First-principles data

formula & symmetry & system & theory & remark & result \\
\hline
CF adsorbed on a bare NiSi(010) slab, Pnma convention with the shortest lattice constant along b & - & coverage 0.89 per nm², intact & r2SCAN+rVV10 & the thin slab distorts; the surface is metastable, as it has a lower form; a bond of the surface opens & Bader charge on the adsorbate (net, positive for electron loss) -1.61 e; adsorption-induced work function change 0.33 eV; unsigned net spin moment of the adsorbate by Hirshfeld population analysis 0.00 μB \\
CoCp(CO)2 adsorbed on bare Mo(110) & - & coverage 0.89 per nm², intact & rev-vdW-DF2 & - & shortest bond from adsorbate C to surface Mo 2.10 angstrom \\
gaseous TaO(OH)3 & - & name: trihydroxooxotantalum & ωB97M-V//ωB97X-D3(BJ) & - & E(cation, optimized) − E(cation, neutral geometry) -1.44 eV \\
gas-phase dissociative ionization e⁻ + Pt(acac) → Pt⁺ + acac + 2 e⁻ & - & acac: acetylacetonato & ωB97M-V//ωB97X-D3(BJ) & not checked against measurements; far from the other functionals; includes a large, rough spin-orbit shift & thermochemical threshold E$_{th}$(0 K) 11.47 eV \\
substitutional P at the Ti site 0.6 Å below the Si/Ti-terminated C54-TiSi$_2$(131) surface & - & axes a < b < c, P relaxes off the site & RPBE on rescaled rev-vdW-DF2 geometries & the same calculation in rev-vdW-DF2 missed its lab check on pure metals; run without spin, though it may be magnetic; metastable, as the impurity lies lower away from the site & ΔE for host + PH$_3$(g) → host with P in place of one Ti + 3/2 H$_2$(g) + Ti(s) 2.25 eV; E$_{seg}$ (vs. equivalent site 4.6 Å deep, negative when this site is preferred) -1.48 eV \\
MoSi$_2$ (moly disilicide) & I4/mmm & Mg$_\text{Mo}$ center & DFT (PBEsol) & not checked against measurements & ΔE$_f$ relative to the most stable Mg site (Mo-rich limit set by E$_f$ = 0 for a native defect) 5.72 eV; ΔE$_f$ relative to the most stable Mg site (Si-rich limit set by E$_f$ = 0 for a native defect) 0.00 eV; E$_f$ − E$_f$,min for Mg sites at mid-range chemical potentials 1.41 eV \\
bixbyite diindium trioxide & Ia$\bar{3}$ & F$_\text{i}$-N$_\text{O}$ pair, charge -1, spin 1/2, about C1 symmetry, nucleus: O with 4 In at 2.17 to 2.21 Å, 2.8 Å from the atom with the most spin & HSE06 hybrid DFT & a lower, rearranged state exists & PAW-sphere p spin population of the atom 0.031 electrons \\
surface reaction SiH$_2$I(a) → SiHI(a) + H(a) on the Si termination of TiSi(210) (unit cell axes b < c < a) & - & - & harmonic transition-state theory on r2SCAN+rVV10//rev-vdW-DF2 & the same calculation in rev-vdW-DF2 missed its lab check on barriers & 200 °C forward rate constant, log10(k/s⁻¹) 8.9; 300 °C forward rate constant, log10(k/s⁻¹) 9.5; 400 °C forward rate constant, log10(k/s⁻¹) 10.0; log10 of the reverse reaction rate per site in s⁻¹ at unit coverages and 300 °C 10.4 \\
Ru (elemental ruthenium) & Fm$\bar{3}$m & glide on (001) with slip vector 1/2[110] & r2SCAN meta-GGA & not checked against measurements & unstable SFE with out-of-plane relaxation only 1290 mJ/m²; u$_{max}$/u$_{slip}$ on the γ-line, with relaxation only perpendicular to the slip plane 0.5; peak restoring shear stress from the GSFE curve, normal-only relaxation 16.58 GPa \\
InGaZnO4 & P2/m & W on In's site next to Zn on Ga's site, Ga and Zn ordered in rows, charge +2, on the In site with 6 O at 2.15 to 2.21 Å, atom: W with 6 O at 1.84 to 2.07 Å, part of the defect & HSE06 ΔSCF on r2SCAN geometries & such values missed their lab check, which had only other elements & W 4f core-level shift with respect to W_Ga in the +3 charge state -0.70 eV \\
periodic (001) heterostructure of rutile-structured TiO$_2$ and SnO$_2$ & - & 2 and 1 cation planes in turn, stress-free, space group P21/c, the ideal rutile cell's axes a ≤ b, single domain at 0 K and fixed strain & r2SCAN+rVV10 with PBEsol's Born charges and ε∞ & this method missed its lab check; the rutile cell can't hold a distortion that may lower it; undoped rutile TiO2 comes out much too soft & average static permittivity ⟨ε$_s$⟩ 54.3; out-of-plane static dielectric constant 46.6; static dielectric constant along a 55.6; static κ along the b axis 60.6; static dielectric constant along c 46.6 \\
H2O2 adsorbed on bare monoclinic ZrO2(-111) & - & coverage 0.75 per nm², intact & r2SCAN+rVV10 & at best metastable, as a reacted form is lower in r2SCAN+rVV10 & shortest bond from adsorbate O to surface Zr 2.28 angstrom; shortest H···O hydrogen-bond distance in O-H···O, adsorbate as donor 1.48 angstrom; largest Δd(O-H) on adsorption 0.086 angstrom; largest adsorption-induced change in O-O bond length 0.001 angstrom \\
amorphous indium gallium zinc oxide with an atomic ratio of In:Ga:Zn = 2:1:1 & - & Zn atom (bonded to 4 O at 1.94 to 2.01 Å), defect-free, quenched sample 2 & LAK on r2SCAN geometries & such values missed their lab check; a learned potential made the glass & zinc-67 quadrupolar coupling C_Q 20.6 MHz \\
gas-phase reaction AlH(CH3)F → Al(CH3) + HF & - & - & CCSD(T)//PBE0-D3(BJ) & not checked against measurements & reaction enthalpy at 298 K 293.7 kJ mol⁻¹ \\
the 180° domain wall on (11-20) in wurtzite BeO & - & the armchair inversion boundary, at +2% biaxial strain across the polar axis & r2SCAN+rVV10 & not checked against measurements & γ$_{DW}$ 239.8 mJ/m²; E$_a$ for one-step motion of the whole domain wall, per unit area 269.7 mJ/m²; electric field that suppresses the barrier to collective motion of the entire domain wall at 0 K 32 MV/cm; change in polarization across the domain wall 237.6 μC cm⁻² \\
planar-constrained hexagonal h-GaN with 16.7% of the cations replaced by Ca and 16.7% by Si & - & stress-free, one quasi-random Ga32Ca8Si8N48 cell & DFT-LDA & not checked against measurements & a 3.375 angstrom; lattice parameter c 4.548 angstrom \\